Within HISS, a C dangling bond (backed by three Si) near the interface of SiO2 on the polar faces of 4H-SiC (0.8 Å into the 4H-SiC from interface 2, the C face, (000-1), of 4H-SiC against SiO2, total charge +1, reaction: among the atoms of C-H + H on an anion, a step that breaks C-H and C-H and forms H-H) (remark: one path at one site in one model; the same calculation in HSE06 missed its lab check) is found to have an energy of the initial state relative to the neutral dangling bond alone, H2 in the gas and a hole at the valence edge of 4H-SiC of -2.09 eV and an energy of the final state relative to the neutral dangling bond alone, H2 in the gas and a hole at the valence edge of 4H-SiC of 0.10 eV.